Al segregated at the Σ5 (310)[001] symmetric tilt grain boundary in bcc W (minimum-energy interstitial configuration, one solute per 0.79 nm²) was studied in r2SCAN meta-GGA (remark: this method missed its lab check), where its ΔE_seg (bulk W substitutional reference, negative = exothermic segregation) equals 0.84 eV.
Within r2SCAN meta-GGA, ruthenium at the coincidence-lattice interface between the (001) faces of W and TiN (most open W site substituted (one solute per 0.80 nm²), 8:9 commensurate cells, misorientation 45°, TiN strains -0.2% and -0.2%) (remark: not checked against measurements; an idealized interface, with no sites tried inside the TiN) is found to have a ΔE_seg (bulk W substitutional reference, negative = exothermic segregation) of -0.60 eV.